Computed values

Compound  Space group  System  Theory  Remark  Result
Ga2SSe2  Cm  -  HSE06  -  computed energy gap 2.42 eV
Pt2Mo5Ti  P-4m2, no. 115  -  r2SCAN  -  a 4.988 Å; length of lattice vector c 4.992 Å
PtMoTi3  Cmcm, no. 63  (010) facet, thickness t = 7.9 Å  r2SCAN  -  surface formation energy 2.20 J m⁻²
Ni2NbHfSi4  P4mm, no. 99  -  PBEsol  -  computed energy gap 0.00 eV
Ga2AlAs2Sb  Pm  neutral Al vacancy (next to 3 As and 1 Sb), 24-atom cell  r2SCAN  -  mean radial shift ⟨Δr⟩ of the defect's first neighbours (negative if inward) -0.182 Å; maximum displacement of a host atom from its unrelaxed position 0.492 Å
ordered Si3.5Ge1.5C2  P1, no. 1  P atom occupying a C lattice site (site 1 of 4), 1 of 8 replaced  r2SCAN  doubtful: it includes the strain energy of another functional's geometry  substitutional energy 1.15 eV
Cu2AgMg3  P4/mmm, no. 123  -  HSE06  -  DOS within ~0.4 eV of EF 0.257 states/eV per atom
NbV4Fe5  P4/mmm  -  PBEsol  without LO-TO splitting  ω_max(Γ) 319 cm⁻¹
Al3RhNb2  P63/mmc, no. 194  neutral Rh antisite on the Al site, 36-atom simulation cell  r2SCAN  -  DOS within ~0.4 eV of EF 0.620 states/eV per atom
NiAl5  P4/mmm  (110) surface, 7.9 Å film  HSE06  doubtful: it includes the strain energy of another functional's geometry  surface formation energy 1.24 J m⁻²
Hf5Al  P-62m  -  LAK  doubtful: it includes the strain energy of another functional's geometry  formation energy -0.09 eV per atom
Ni3IrGe2  Pmc21, no. 26  Al atom occupying a Ge lattice site (next to 4 Ir and 5 Ni), 1 of 8 replaced  r2SCAN  -  a 3.795 Å; cell length b 7.240 Å; length of lattice vector c 5.384 Å; average of the 9 shortest interatomic distances from the doping site 2.488 Å; relative change in volume per atom -0.465 %